According to r²SCAN on HSE06 geometries, a substitutional B dopant neighboring a substitutional Ge dopant in diamond (carbon) (charge 0, spin 1/2, about C3v symmetry, nucleus: C with 4 C at 1.52 to 1.55 Å, 5.35 Å from the atom with the most spin, mean of 3 alike) (remark: in a test radical the isotropic part was over 25% off the all-electron value) has an isotropic HFCC for ¹³C of 3.70 MHz and a dipolar part of the ¹³C hyperfine interaction, (A∥ − A_iso)/2 of 1.11 MHz.
According to HSE06, C-site O neighboring Si-site Sc in 4H-silicon carbide (4H polytype, charge 0, spin 1/2, on the hexagonal site of C and the quasi-cubic site of Si, about C1 symmetry, nucleus: C with 4 Si at 1.86 to 1.89 Å, 1.86 Å from the atom with the most spin, the higher in isotropic coupling's size of 2 such) has an isotropic HFCC for ¹³C of 23.5 MHz, a dipolar part of the ¹³C hyperfine interaction, (A∥ − A_iso)/2 of 5.36 MHz, a spin-up minus spin-down electron count in the atom's Voronoi cell of 0.058 electrons, a s-orbital spin population in the atom's PAW sphere of 0.004 electrons and a l = 1 component of the spin population in the atom's PAW sphere of 0.022 electrons.